Relaxed structures from a DFT study of CH3 adsorbed on Si(111), with one H on each top Si atom

They can include metastable forms and reference structures, such as a clean host or a free molecule. Learned potentials proposed many of the starting structures, and made any amorphous part.

A slab (CH21Si54, net moment 1 μB), relaxed in r2SCAN+rVV10 with the first 27 atoms held:
76
Lattice="11.531 0 0 -5.7655 9.9862 0 0 0 27" pbc="T T F"
H 1.922 1.11 5
H 5.766 1.11 5
H 9.609 1.11 5
H 0 4.438 5
H 3.844 4.438 5
H 7.687 4.438 5
H -1.922 7.767 5
H 1.922 7.767 5
H 5.766 7.767 5
Si 1.922 1.11 6.496
Si 5.766 1.11 6.496
Si 9.609 1.11 6.496
Si 0 4.438 6.496
Si 3.844 4.438 6.496
Si 7.687 4.438 6.496
Si -1.922 7.767 6.496
Si 1.922 7.767 6.496
Si 5.766 7.767 6.496
Si 0 0 7.28
Si 3.844 0 7.28
Si 7.687 0 7.28
Si -1.922 3.329 7.28
Si 1.922 3.329 7.28
Si 5.766 3.329 7.28
Si -3.844 6.657 7.28
Si 0 6.657 7.28
Si 3.844 6.657 7.28
Si 3.846 0.019 9.644
Si -1.915 3.321 9.629
Si 1.929 3.321 9.626
Si 5.77 3.326 9.64
Si 7.672 6.646 9.644
Si -0.014 6.666 9.599
Si 3.854 6.656 9.626
Si -5.756 9.981 9.63
Si 1.932 9.985 9.629
Si 1.912 5.554 10.338
Si 0.009 2.213 10.418
Si 7.694 2.215 10.425
Si -1.915 5.544 10.393
Si -3.834 8.871 10.42
Si 0.007 8.873 10.393
Si 3.854 8.872 10.418
Si 3.851 2.244 10.469
Si 5.748 5.529 10.469
Si 1.867 5.58 12.639
Si -1.871 5.538 12.732
Si 0.034 8.837 12.732
Si 0.026 2.201 12.771
Si 3.87 2.222 12.844
Si 7.703 2.21 12.779
Si 5.776 5.524 12.844
Si -3.818 8.862 12.773
Si 3.872 8.864 12.771
Si 5.794 1.044 13.51
Si 9.629 1.098 13.532
Si 0.045 4.428 13.499
Si 7.758 4.447 13.511
Si -1.886 7.746 13.514
Si 1.953 7.734 13.5
Si 1.942 1.09 13.554
Si 5.792 7.76 13.555
Si 4.285 4.183 14.094
H 3.055 4.893 14.565
H 5.819 0.955 15.002
H 9.63 1.098 15.028
H 0.079 4.477 14.994
H 7.848 4.47 15.002
H -1.874 7.74 15.01
H 1.929 7.681 14.994
H 1.905 1.074 15.05
H 5.789 7.799 15.051
H 6.024 3.175 15.66
C 5.089 3.723 15.743
H 4.382 3.116 16.314
H 5.277 4.643 16.303

A slab (CH21Si54, net moment 1 μB), relaxed in r2SCAN+rVV10 with the first 27 atoms held:
76
Lattice="11.531 0 0 -5.7655 9.9862 0 0 0 27" pbc="T T F"
H 1.922 1.11 5
H 5.766 1.11 5
H 9.609 1.11 5
H 0 4.438 5
H 3.844 4.438 5
H 7.687 4.438 5
H -1.922 7.767 5
H 1.922 7.767 5
H 5.766 7.767 5
Si 1.922 1.11 6.496
Si 5.766 1.11 6.496
Si 9.609 1.11 6.496
Si 0 4.438 6.496
Si 3.844 4.438 6.496
Si 7.687 4.438 6.496
Si -1.922 7.767 6.496
Si 1.922 7.767 6.496
Si 5.766 7.767 6.496
Si 0 0 7.28
Si 3.844 0 7.28
Si 7.687 0 7.28
Si -1.922 3.329 7.28
Si 1.922 3.329 7.28
Si 5.766 3.329 7.28
Si -3.844 6.657 7.28
Si 0 6.657 7.28
Si 3.844 6.657 7.28
Si 0.006 0.004 9.628
Si 7.688 0.016 9.641
Si -1.923 3.329 9.639
Si 1.922 3.321 9.629
Si 5.766 3.321 9.624
Si -0.013 6.648 9.641
Si -3.837 6.66 9.624
Si 3.835 6.662 9.609
Si -1.915 9.982 9.629
Si 0 2.219 10.429
Si 3.846 2.214 10.416
Si 1.928 5.544 10.395
Si 5.767 5.547 10.366
Si -3.838 8.877 10.416
Si 0.008 8.872 10.419
Si 3.85 8.873 10.395
Si 7.686 2.241 10.457
Si -1.942 5.538 10.457
Si 1.97 5.537 12.733
Si 5.753 5.555 12.681
Si 3.876 8.84 12.733
Si -0.011 2.225 12.784
Si 3.852 2.199 12.767
Si 7.688 2.212 12.823
Si -1.917 5.549 12.823
Si -3.822 8.879 12.767
Si 0.025 8.861 12.77
Si 9.615 1.05 13.515
Si 1.917 1.112 13.532
Si 5.768 1.088 13.547
Si 3.889 4.421 13.502
Si 0.055 4.462 13.515
Si 1.958 7.745 13.513
Si 5.802 7.736 13.502
Si -1.903 7.774 13.547
Si 8.202 4.139 14.089
H 9.313 3.497 14.882
H 9.617 0.988 15.008
H 1.93 1.104 15.028
H 5.74 1.076 15.044
H 0.108 4.49 15.008
H 3.885 4.457 14.997
H 1.968 7.739 15.009
H 5.769 7.724 14.997
H -1.907 7.804 15.044
H 6.245 5.272 15.335
C 7.165 4.738 15.553
H 6.921 3.857 16.153
H 7.809 5.384 16.155

A slab (CH21Si54, net moment 1 μB), relaxed in r2SCAN+rVV10 with the first 27 atoms held:
76
Lattice="11.531 0 0 -5.7655 9.9862 0 0 0 27" pbc="T T F"
H 1.922 1.11 5
H 5.766 1.11 5
H 9.609 1.11 5
H 0 4.438 5
H 3.844 4.438 5
H 7.687 4.438 5
H -1.922 7.767 5
H 1.922 7.767 5
H 5.766 7.767 5
Si 1.922 1.11 6.496
Si 5.766 1.11 6.496
Si 9.609 1.11 6.496
Si 0 4.438 6.496
Si 3.844 4.438 6.496
Si 7.687 4.438 6.496
Si -1.922 7.767 6.496
Si 1.922 7.767 6.496
Si 5.766 7.767 6.496
Si 0 0 7.28
Si 3.844 0 7.28
Si 7.687 0 7.28
Si -1.922 3.329 7.28
Si 1.922 3.329 7.28
Si 5.766 3.329 7.28
Si -3.844 6.657 7.28
Si 0 6.657 7.28
Si 3.844 6.657 7.28
Si 0 0 9.632
Si 3.844 0 9.629
Si 7.688 0.001 9.633
Si 1.925 3.331 9.625
Si 5.764 3.33 9.627
Si 9.609 3.327 9.633
Si -3.843 6.657 9.629
Si 0 6.657 9.629
Si 3.844 6.654 9.626
Si 0.005 2.221 10.413
Si 3.844 2.219 10.412
Si 7.684 2.221 10.42
Si -1.921 5.547 10.416
Si 1.923 5.548 10.415
Si 5.766 5.547 10.414
Si -3.843 8.876 10.416
Si 0.001 8.876 10.416
Si 3.844 8.872 10.415
Si 0.009 2.223 12.77
Si 3.844 2.219 12.762
Si 7.683 2.22 12.78
Si -1.92 5.547 12.767
Si 1.923 5.548 12.767
Si 5.766 5.547 12.765
Si -3.842 8.876 12.768
Si 0 8.876 12.768
Si 3.846 8.87 12.773
Si 1.927 1.108 13.531
Si 5.76 1.107 13.533
Si 9.616 1.109 13.452
Si 0.002 4.44 13.533
Si 3.845 4.437 13.528
Si 7.689 4.442 13.533
Si -1.92 7.766 13.53
Si 1.921 7.766 13.533
Si 5.77 7.764 13.533
H 1.932 1.109 15.026
H 5.74 1.105 15.028
H 0.003 4.442 15.028
H 3.847 4.435 15.023
H 7.685 4.455 15.028
H -1.92 7.766 15.026
H 1.918 7.761 15.028
H 5.772 7.76 15.028
H 7.989 2.127 16.381
H 8.101 0.357 16.493
C 8.327 1.295 16.998
H 9.401 1.373 17.153
H 7.814 1.323 17.957

A slab (CH21Si54, net moment 1 μB), relaxed in r2SCAN+rVV10 with the first 27 atoms held:
76
Lattice="11.531 0 0 -5.7655 9.9862 0 0 0 27" pbc="T T F"
H 1.922 1.11 5
H 5.766 1.11 5
H 9.609 1.11 5
H 0 4.438 5
H 3.844 4.438 5
H 7.687 4.438 5
H -1.922 7.767 5
H 1.922 7.767 5
H 5.766 7.767 5
Si 1.922 1.11 6.496
Si 5.766 1.11 6.496
Si 9.609 1.11 6.496
Si 0 4.438 6.496
Si 3.844 4.438 6.496
Si 7.687 4.438 6.496
Si -1.922 7.767 6.496
Si 1.922 7.767 6.496
Si 5.766 7.767 6.496
Si 0 0 7.28
Si 3.844 0 7.28
Si 7.687 0 7.28
Si -1.922 3.329 7.28
Si 1.922 3.329 7.28
Si 5.766 3.329 7.28
Si -3.844 6.657 7.28
Si 0 6.657 7.28
Si 3.844 6.657 7.28
Si 0.001 0 9.626
Si 3.845 0 9.629
Si 7.687 0 9.629
Si -1.922 3.329 9.629
Si 1.923 3.329 9.629
Si 5.766 3.329 9.629
Si -3.843 6.656 9.629
Si 0 6.657 9.63
Si 3.844 6.656 9.629
Si 0.001 2.218 10.411
Si 3.845 2.219 10.416
Si 7.688 2.219 10.416
Si -1.92 5.548 10.42
Si 1.922 5.548 10.42
Si 5.766 5.547 10.416
Si -3.843 8.876 10.411
Si 0.001 8.875 10.42
Si 3.845 8.877 10.411
Si 0.001 2.217 12.76
Si 3.845 2.218 12.768
Si 7.689 2.218 12.768
Si -1.92 5.548 12.773
Si 1.922 5.548 12.774
Si 5.767 5.547 12.768
Si -3.843 8.876 12.76
Si 0.001 8.875 12.773
Si 3.846 8.877 12.76
Si 1.922 1.108 13.525
Si 5.767 1.109 13.531
Si 9.613 1.108 13.525
Si 0.002 4.432 13.53
Si 3.846 4.437 13.531
Si 7.689 4.437 13.531
Si -1.925 7.769 13.53
Si 1.928 7.769 13.53
Si 5.767 7.768 13.525
H 1.919 1.106 15.021
H 5.767 1.111 15.027
H 9.616 1.106 15.021
H 0.002 4.406 15.024
H 3.847 4.436 15.027
H 7.687 4.436 15.027
H -1.946 7.781 15.024
H 1.951 7.782 15.024
H 5.767 7.771 15.021
H 0.948 6.109 17.045
C 0.015 6.649 17.034
H 0.015 7.728 17.049
H -0.92 6.111 17.051

A slab (CH21Si54, net moment 1 μB), relaxed in r2SCAN+rVV10 with the first 27 atoms held:
76
Lattice="11.531 0 0 -5.7655 9.9862 0 0 0 27" pbc="T T F"
H 1.922 1.11 5
H 5.766 1.11 5
H 9.609 1.11 5
H 0 4.438 5
H 3.844 4.438 5
H 7.687 4.438 5
H -1.922 7.767 5
H 1.922 7.767 5
H 5.766 7.767 5
Si 1.922 1.11 6.496
Si 5.766 1.11 6.496
Si 9.609 1.11 6.496
Si 0 4.438 6.496
Si 3.844 4.438 6.496
Si 7.687 4.438 6.496
Si -1.922 7.767 6.496
Si 1.922 7.767 6.496
Si 5.766 7.767 6.496
Si 0 0 7.28
Si 3.844 0 7.28
Si 7.687 0 7.28
Si -1.922 3.329 7.28
Si 1.922 3.329 7.28
Si 5.766 3.329 7.28
Si -3.844 6.657 7.28
Si 0 6.657 7.28
Si 3.844 6.657 7.28
Si 0 0 9.629
Si 7.688 0 9.629
Si -1.922 3.329 9.629
Si 1.923 3.329 9.632
Si 5.765 3.33 9.633
Si -3.842 6.658 9.627
Si -0.002 6.658 9.626
Si 3.844 6.656 9.633
Si -1.922 9.983 9.625
Si 0.001 2.219 10.416
Si 3.844 2.214 10.413
Si 7.688 2.219 10.416
Si -1.921 5.548 10.415
Si 1.919 5.55 10.416
Si 5.77 5.55 10.419
Si -3.843 8.876 10.412
Si 0 8.876 10.413
Si 3.844 8.876 10.417
Si 0 2.219 12.768
Si 3.844 2.21 12.769
Si 7.688 2.219 12.768
Si -1.922 5.548 12.766
Si 1.917 5.551 12.775
Si 5.77 5.551 12.778
Si -3.843 8.876 12.762
Si 0 8.876 12.763
Si 3.845 8.877 12.769
Si 1.921 1.107 13.531
Si 5.769 1.107 13.531
Si 9.61 1.109 13.53
Si -0.002 4.436 13.534
Si 3.843 4.433 13.452
Si 7.691 4.436 13.534
Si -1.921 7.767 13.527
Si 1.921 7.771 13.531
Si 5.769 7.772 13.534
H 1.921 1.102 15.026
H 5.77 1.103 15.027
H 9.61 1.109 15.026
H -0.006 4.436 15.029
H 7.699 4.435 15.03
H -1.922 7.768 15.023
H 1.912 7.781 15.027
H 5.78 7.788 15.028
H 3.725 6.375 16.348
H 5.197 5.399 16.542
C 4.245 5.671 16.995
H 3.635 4.779 17.122
H 4.423 6.134 17.965

A slab (CH21Si54, net moment 1 μB), relaxed in r2SCAN+rVV10 with the first 27 atoms held:
76
Lattice="11.531 0 0 -5.7655 9.9862 0 0 0 27" pbc="T T F"
H 1.922 1.11 5
H 5.766 1.11 5
H 9.609 1.11 5
H 0 4.438 5
H 3.844 4.438 5
H 7.687 4.438 5
H -1.922 7.767 5
H 1.922 7.767 5
H 5.766 7.767 5
Si 1.922 1.11 6.496
Si 5.766 1.11 6.496
Si 9.609 1.11 6.496
Si 0 4.438 6.496
Si 3.844 4.438 6.496
Si 7.687 4.438 6.496
Si -1.922 7.767 6.496
Si 1.922 7.767 6.496
Si 5.766 7.767 6.496
Si 0 0 7.28
Si 3.844 0 7.28
Si 7.687 0 7.28
Si -1.922 3.329 7.28
Si 1.922 3.329 7.28
Si 5.766 3.329 7.28
Si -3.844 6.657 7.28
Si 0 6.657 7.28
Si 3.844 6.657 7.28
Si 0 0 9.629
Si 7.688 0 9.629
Si -1.922 3.328 9.629
Si 1.923 3.329 9.633
Si 5.764 3.328 9.633
Si -3.841 6.658 9.625
Si -0.002 6.659 9.627
Si 3.844 6.656 9.632
Si -1.921 9.984 9.627
Si 0.001 2.219 10.417
Si 3.844 2.214 10.419
Si 7.688 2.219 10.416
Si -1.921 5.547 10.414
Si 1.919 5.549 10.416
Si 5.77 5.549 10.413
Si -3.843 8.875 10.411
Si 0 8.876 10.415
Si 3.844 8.876 10.416
Si 0.001 2.217 12.769
Si 3.843 2.213 12.78
Si 7.688 2.218 12.768
Si -1.921 5.548 12.764
Si 1.918 5.551 12.775
Si 5.774 5.551 12.77
Si -3.843 8.874 12.76
Si 0.001 8.876 12.766
Si 3.845 8.876 12.768
Si 1.918 1.102 13.533
Si 5.77 1.107 13.534
Si 9.61 1.108 13.53
Si -0.002 4.436 13.532
Si 3.848 4.441 13.453
Si 7.692 4.436 13.532
Si -1.921 7.766 13.527
Si 1.923 7.77 13.533
Si 5.768 7.77 13.531
H 1.908 1.08 15.027
H 5.776 1.1 15.03
H 9.61 1.108 15.026
H -0.013 4.438 15.027
H 7.696 4.437 15.027
H -1.923 7.767 15.023
H 1.921 7.773 15.029
H 5.773 7.773 15.026
H 2.219 3.567 16.312
H 3.732 2.645 16.444
C 2.982 3.205 17
H 3.454 4.051 17.495
H 2.521 2.555 17.741
